Simulation summary

| compound | system | method | remark | infrared intensity per cell for polarization perpendicular to the surface [km/mol] |
|---|---|---|---|---|
| hydroxylated α-cristobalite SiO2(101) (single silanols, 4.9 OH/nm²) | band of the Si-O stretch of OH bonded to Hf and Si (mixed with the torsion of OH bonded to Si; 2 modes per cell) at the reacting site before the step Hf-O-H* + TiCl4 → Hf-O-TiCl3* + HCl (earlier: HfCl4 binds at O-H and loses Cl as HCl, then H2O replaces the grafted group's Cl with OH, releasing HCl (three times)), 1.6 nm² surface cell | DFT (PBEsol) | not checked against measurements | 22 |